crystal & symmetry & method & result \\
\hline
Cu(CO)(HSO4) & P21/c & r2SCAN+rVV10 & electron occupation of the 3d subshell per copper atom 9.6; occupied Cu 3d band centre relative to the VBM -0.75 eV; electron occupation of the 1s subshell per hydrogen atom 0.4; occupied H 1s band centre relative to the VBM -9.83 eV; electron occupation of the 2p subshell per carbon atom 2.1; occupied C 2p band centre relative to the VBM -6.01 eV \\
LaTaN3 & Cm & r2SCAN meta-GGA & electron occupation of the 2p subshell per nitrogen atom 3.9; occupied N 2p band centre relative to the VBM -2.82 eV \\
WRh6Pt2 & C2/m & r2SCAN meta-GGA & electron occupation of the 5d subshell per tungsten atom 4.7; band center ε_5d − E$_{F}$ of occupied W states -3.55 eV; electron occupation of the 4d subshell per rhodium atom 8.2; band center ε_4d − E$_{F}$ of occupied Rh states -2.97 eV; electron occupation of the 5d subshell per platinum atom 8.8; band center ε_5d − E$_{F}$ of occupied Pt states -4.10 eV \\
Y2Sc3Sn2 & C2/m & r2SCAN meta-GGA & electron occupation of the 4d subshell per yttrium atom 2.1; band center ε_4d − E$_{F}$ of occupied Y states -1.34 eV; electron occupation of the 3d subshell per scandium atom 1.8; band center ε_3d − E$_{F}$ of occupied Sc states -1.18 eV; electron occupation of the 5s subshell per tin atom 1.4; band center ε_5s − E$_{F}$ of occupied Sn states -7.66 eV \\
Th$_{4}$P$_{3}$S & R-3m & r2SCAN meta-GGA & electron occupation of the 3p subshell per sulfur atom 4.3; band center ε_3p − E$_{F}$ of occupied S states -5.23 eV \\
C$_{11}$H$_{11}$N$_{3}$S$_{2}$ & P-1 & r2SCAN+rVV10 & electron occupation of the 3p subshell per sulfur atom 4.1; occupied S 3p band centre relative to the VBM -2.56 eV \\
CuMgP$_{2}$O$_{7}$ & P-1 & r2SCAN+U & electron occupation of the 3d subshell per copper atom 9.2; occupied Cu 3d band centre relative to the VBM -3.06 eV; electron occupation of the 3p subshell per phosphorus atom 1.1; occupied P 3p band centre relative to the VBM -5.44 eV; electron occupation of the 2p subshell per oxygen atom 5.1; occupied O 2p band centre relative to the VBM -3.00 eV \\
Pd6Cu5As & Immm & r2SCAN meta-GGA & electron occupation of the 4d subshell per palladium atom 9.4; band center ε_4d − E$_{F}$ of occupied Pd states -3.09 eV; electron occupation of the 3d subshell per copper atom 9.8; band center ε_3d − E$_{F}$ of occupied Cu states -2.24 eV; electron occupation of the 4s subshell per arsenic atom 1.6; band center ε_4s − E$_{F}$ of occupied As states -12.20 eV \\
Sc3Cu2Al4 & C2/m & r2SCAN meta-GGA & electron occupation of the 3d subshell per scandium atom 1.9; band center ε_3d − E$_{F}$ of occupied Sc states -1.78 eV; electron occupation of the 3d subshell per copper atom 9.7; band center ε_3d − E$_{F}$ of occupied Cu states -3.36 eV; electron occupation of the 3p subshell per aluminum atom 2.6; band center ε_3p − E$_{F}$ of occupied Al states -2.69 eV \\
BaAg$_{2}$Sb$_{2}$ & P4/nmm & r2SCAN+rVV10 & electron occupation of the 5p subshell per barium atom 6.0; band center ε_5p − E$_{F}$ of occupied Ba states -13.74 eV; electron occupation of the 4d subshell per silver atom 9.8; band center ε_4d − E$_{F}$ of occupied Ag states -4.91 eV; electron occupation of the 5s subshell per antimony atom 1.8; band center ε_5s − E$_{F}$ of occupied Sb states -9.26 eV \\
GdYAgIn & F-43m & r2SCAN meta-GGA & electron occupation of the 5d subshell per gadolinium atom 2.2; band center ε_5d − E$_{F}$ of occupied Gd states -1.81 eV; electron occupation of the 4f subshell per gadolinium atom 7.0; band center ε_4f − E$_{F}$ of occupied Gd states -5.71 eV; electron occupation of the 4d subshell per yttrium atom 2.0; band center ε_4d − E$_{F}$ of occupied Y states -1.79 eV \\
Rb$_{3}$Ca$_{2}$PaS$_{6}$ & C2/m & r2SCAN+rVV10 & electron occupation of the 4p subshell per rubidium atom 6.0; occupied Rb 4p band centre relative to the VBM -9.84 eV; electron occupation of the 6d subshell per protactinium atom 2.8; electron occupation of the 5f subshell per protactinium atom 1.7; occupied Pa 5f band centre relative to the VBM -0.60 eV; electron occupation of the 3p subshell per sulfur atom 5.0 \\
GaSn$_{5}$Te$_{6}$ & C2/m & r2SCAN+rVV10 & electron occupation of the 4s subshell per gallium atom 1.7; band center ε_4s − E$_{F}$ of occupied Ga states -4.63 eV; electron occupation of the 4p subshell per gallium atom 1.5; electron occupation of the 5s subshell per tin atom 1.8; band center ε_5s − E$_{F}$ of occupied Sn states -6.26 eV; electron occupation of the 5p subshell per tin atom 2.0 \\
RbCeON & R3m & r2SCAN meta-GGA & electron occupation of the 4p subshell per rubidium atom 5.9; occupied Rb 4p band centre relative to the VBM -11.37 eV; electron occupation of the 5d subshell per cerium atom 1.7; occupied Ce 5d band centre relative to the VBM -2.30 eV; electron occupation of the 4f subshell per cerium atom 1.0; occupied Ce 4f band centre relative to the VBM -0.70 eV \\
ScZr$_{2}$Pd$_{2}$ & P4/mbm & r2SCAN meta-GGA & electron occupation of the 3d subshell per scandium atom 1.7; band center ε_3d − E$_{F}$ of occupied Sc states -1.31 eV; electron occupation of the 4d subshell per zirconium atom 3.0; band center ε_4d − E$_{F}$ of occupied Zr states -1.95 eV; electron occupation of the 4d subshell per palladium atom 9.2; band center ε_4d − E$_{F}$ of occupied Pd states -3.88 eV \\
Sr3Fe2ZrO9 & P-3m1 & r2SCAN+U & electron occupation of the 3d subshell per iron atom 5.6; band center ε_3d − E$_{F}$ of occupied Fe states -5.94 eV; electron occupation of the 4d subshell per zirconium atom 1.9; band center ε_4d − E$_{F}$ of occupied Zr states -3.54 eV; electron occupation of the 2p subshell per oxygen atom 5.1; band center ε_2p − E$_{F}$ of occupied O states -2.49 eV \\
CsSnTaS5 & P-1 & r2SCAN+rVV10 & electron occupation of the 5p subshell per cesium atom 6.0; occupied Cs 5p band centre relative to the VBM -7.33 eV; electron occupation of the 5s subshell per tin atom 1.2; occupied Sn 5s band centre relative to the VBM -7.92 eV; electron occupation of the 5p subshell per tin atom 2.0; electron occupation of the 5d subshell per tantalum atom 3.5 \\
Ca$_{2}$YGaO & P4/mmm & r2SCAN meta-GGA & electron occupation of the 2p subshell per oxygen atom 5.2; band center ε_2p − E$_{F}$ of occupied O states -5.82 eV \\
Y$_{2}$ScCuAl$_{3}$Ge$_{2}$ & Amm2 & r2SCAN meta-GGA & electron occupation of the 4d subshell per yttrium atom 2.3; band center ε_4d − E$_{F}$ of occupied Y states -2.61 eV; electron occupation of the 3d subshell per scandium atom 1.9; band center ε_3d − E$_{F}$ of occupied Sc states -2.05 eV; electron occupation of the 3d subshell per copper atom 9.7; band center ε_3d − E$_{F}$ of occupied Cu states -3.98 eV \\
Ce$_{2}$OsN$_{3}$ & Immm & r2SCAN meta-GGA & electron occupation of the 5d subshell per cerium atom 1.7; band center ε_5d − E$_{F}$ of occupied Ce states -3.63 eV; electron occupation of the 4f subshell per cerium atom 1.0; band center ε_4f − E$_{F}$ of occupied Ce states -1.46 eV; electron occupation of the 5d subshell per osmium atom 6.1; band center ε_5d − E$_{F}$ of occupied Os states -3.37 eV \\
ZnMnSe$_{2}$ & P3m1 & r2SCAN meta-GGA & electron occupation of the 3d subshell per zinc atom 10; occupied Zn 3d band centre relative to the VBM -6.51 eV; electron occupation of the 3d subshell per manganese atom 5.3; occupied Mn 3d band centre relative to the VBM -2.51 eV; electron occupation of the 4p subshell per selenium atom 5.1; occupied Se 4p band centre relative to the VBM -2.55 eV \\
InGa & Pmmn & r2SCAN meta-GGA & electron occupation of the 4p subshell per gallium atom 1.8; band center ε_4p − E$_{F}$ of occupied Ga states -3.99 eV \\
Ta$_{3}$RhPt$_{2}$ & P4/mmm & r2SCAN meta-GGA & electron occupation of the 5d subshell per tantalum atom 4.0; band center ε_5d − E$_{F}$ of occupied Ta states -2.69 eV; electron occupation of the 4d subshell per rhodium atom 8.2; band center ε_4d − E$_{F}$ of occupied Rh states -3.18 eV; electron occupation of the 5d subshell per platinum atom 8.8; band center ε_5d − E$_{F}$ of occupied Pt states -4.37 eV \\
KInCl$_{2}$ & P4/mmm & r2SCAN+rVV10 & electron occupation of the 3p subshell per potassium atom 6.0; occupied K 3p band centre relative to the VBM -13.81 eV; electron occupation of the 5s subshell per indium atom 1.9; occupied In 5s band centre relative to the VBM -3.08 eV; electron occupation of the 5p subshell per indium atom 0.8; electron occupation of the 3p subshell per chlorine atom 5.6 \\